{"formula": "AgCuZnGeTe4", "sg": "I-4, No. 82", "xc": "HSE06+D3", "total magnetic moment per atom [μ_B/atom]": 0.00}